Calculated properties

compound  space group  case  method  remark  result
TiVO$_4$  No. 11  -  TASK  -  magnetic moment per atom 0.17 Bohr magnetons per atom
Rh$_2$Cu$_5$(001)  No. 15  10.0 Å film  mBEEF  -  density of states N(E) averaged over approximately E$_F$ ± 0.2 eV 0.856 states/eV per atom
Hf2CN  P4/nmm  (100) surface, 4.8 Å film  PET-OMAD-S (machine-learned potential)  -  γ$_{surf}$ 3.51 J/m²
Ca$_2$IrInN  No. 123  substitutional carbon impurity at the nitrogen site, 1 in 6  HSE06  -  substitution energy E$_{sub}$ 0.62 eV
MnFe6Ge6  P6/mmm  -  PBEsol  -  density of states N(E) averaged over approximately E$_F$ ± 0.4 eV 0.873 states/eV per atom; spin polarisation in the vicinity of the Fermi level -49.60 %; polycrystalline shear modulus in the Voigt-Reuss-Hill approximation 81.80 GPa; polycrystalline Young's modulus (Hill) 212.7 GPa; C$_{11}$ 295.4 GPa; C$_{12}$ 130.2 GPa
YAgS2  P212121  Zr substituting for Y, 25% Zr  r2SCAN  -  a-axis lattice constant 3.976 Å; b 6.623 Å; lattice constant c 13.09 Å; average bond length at the dopant site (6 nearest neighbors) 2.653 Å; atomic volume change ΔΩ/Ω$_0$ -3.082 %
FrRbK$_2$BrCl$_3$  No. 6  -  PET-MAD-S 1.6 (machine-learned potential)  -  formation energy from the elements -2.16 eV per atom
Nb$_2$CuZn$_3$  No. 194  neutral niobium vacancy defect, 36-atom cell  HSE06  -  density of states N(E) averaged over approximately E$_F$ ± 0.4 eV 0.477 states/eV per atom
Ag$_2$ZnF$_5$  No. 63  -  PBEsol  -  density of states N(E) averaged over approximately E$_F$ ± 0.4 eV 0.483 states/eV per atom; polycrystalline shear modulus in the Voigt-Reuss-Hill approximation 10.85 GPa; polycrystalline Young's modulus (Hill) 30.19 GPa; isotropic Poisson ratio (VRH) 0.392; longitudinal sound speed in the polycrystalline material 3.471 km s⁻¹; shear sound speed (polycrystalline) 1.464 km s⁻¹
MnPt$_2$Ag  No. 10  substitutional copper impurity at the platinum site, 1 in 16  HSE06  -  substitution energy E$_{sub}$ 0.57 eV
HfFeNiSi2  I-4m2  (100) surface, 7.4 Å film  PBEsol  -  magnetic moment per atom 0.08 Bohr magnetons per atom
BaZnIn4  Cmcm  (110) surface, 13.5 Å film  PET-OMAD-S (machine-learned potential)  -  γ$_{surf}$ 0.51 J/m²
TaSiC$_2$  No. 115  substitutional zirconium impurity at the tantalum site, 1 in 8  optB88-vdW  -  density of states N(E) averaged over approximately E$_F$ ± 0.4 eV 0.266 states/eV per atom
Ba$_5$SrPd$_4$Cd$_4$  No. 12  -  r2SCAN  -  formation energy referenced to the Immm phases of Ba$_3$Pd$_2$Cd$_2$ and Sr$_3$Pd$_2$Cd$_2$ 3.501 meV/atom
Ca2Pd4InSn  P-3m1  (10-10) surface, 3.9 Å film  PBEsol  -  work function 3.43 eV
ThNa2F6  P321, trigonal  (10-10) surface plane, thickness t = 15.6 Å  OFR2  doubtful: it includes the strain energy of another functional's geometry  γ$_{surf}$ 0.33 J/m²
Hf$_4$ZrS$_6$Se$_4$  No. 156  neutral selenium vacancy defect (site 4 of 4), 45-atom cell, from the pure elements  r²SCAN+D3(BJ)-ATM  -  E$_{form}$ 3.94 eV
Ca$_2$LaFeO$_6$  No. 148  neutral oxygen vacancy defect, 40-atom cell  r2SCAN  not the ground state  largest atomic spin magnetic moment 3.138 μB
PtAuCu$_6$  No. 123  substitutional iron impurity at the platinum site, 1 in 4  r²SCAN+rVV10  doubtful: the run may have ended in a false, metastable or unconverged electronic or spin state  density of states N(E) averaged over approximately E$_F$ ± 0.4 eV 0.330 states/eV per atom; spin polarisation in the vicinity of the Fermi level -24.34 %
B1 scandium monosulphide  -  -  MS-B86bl  -  density of states N(E) averaged over approximately E$_F$ ± 0.4 eV 0.533 states/eV per atom
monoclinic FeNbO4  P2/c  neutral Nb interstitial, 24-atom cell  HSE06  doubtful: a label or description may not fit the structure that was computed  total spin moment per cell 15 μB
ordered Cs$_2$S$_{0.5}$Se$_{0.5}$  No. 166  substitutional nitrogen impurity at the sulfur site, 1 in 4  PET-OMat-S (machine-learned potential)  -  substitution energy E$_{sub}$ 5.35 eV
Ta$_2$Te$_3$  No. 12  -  r²SCAN+D3(BJ)-ATM  doubtful: it includes the strain energy of another functional's geometry  formation energy from the elements -0.41 eV per atom
NaCaCrH$_6$  No. 216  -  LDA  -  largest atomic spin magnetic moment 2.724 μB